Compound & Space group & Case & Theory & Result \\
\hline
VTaSi & P4/nmm & (100) surface plane, 15.8 Å film & r2SCAN+SOC & density of states within about 0.2 eV of the Fermi level 0.607 states/eV per atom \\
VNb3 & Fm-3m & (110) surface plane, 6.8 Å film & optB88-vdW & density of states within about 0.2 eV of the Fermi level 1.472 states/eV per atom \\
AuRh2Zr2 & P4/mbm & (100) surface plane, 3.7 Å film & optB86b-vdW & density of states within about 0.2 eV of the Fermi level 1.366 states/eV per atom \\
HfSeTe & P-3m1 & sheet, 3 layers & rev-vdW-DF2 & density of states within about 0.2 eV of the Fermi level 0.222 states/eV per atom \\
GaZnZr4 & P4/mcc & (101) surface plane, 4.1 Å film & r2SCAN & density of states within about 0.2 eV of the Fermi level 1.237 states/eV per atom \\
Au8PdMg2 & C2/m & (001) surface plane, 6.2 Å film & PBEsol & density of states within about 0.2 eV of the Fermi level 0.368 states/eV per atom \\
Ga2Nb2Ti & - & (100) slab, about 14 Å thick (on the ordered crystal's own axes), with Ge for the outermost Ga & r2SCAN & density of states within about 0.2 eV of the Fermi level 0.639 states/eV per atom; spin polarisation near the Fermi level -1.66 %; largest spin moment on one atom 0.655 μB \\
W4VSi3 & I4/mcm & (101) surface plane, 8.6 Å film & HSE06 & density of states within about 0.2 eV of the Fermi level 0.472 states/eV per atom \\
RuPt & P4/nmm & (110) surface, 3.8 Å film & BEEF-vdW & density of states within about 0.2 eV of the Fermi level 1.536 states/eV per atom \\
AlAg2Y3 & P4/mmm & (110) surface plane, 10.1 Å film & r2SCAN & density of states within about 0.2 eV of the Fermi level 0.810 states/eV per atom \\
Co5Fe2Ti & I4/mmm & - & PBEsol & density of states within about 0.2 eV of the Fermi level 0.872 states/eV per atom; spin polarisation near the Fermi level -77.62 %; shear modulus (Hill average) 74.40 GPa; Young's modulus (Hill average) 200.7 GPa; elastic constant C11 342.5 GPa; elastic constant C12 109.5 GPa \\
NiCo2Ru2Si10 & C2/m & (100) surface plane, 9.1 Å film & HSE06 & density of states within about 0.2 eV of the Fermi level 0.279 states/eV per atom \\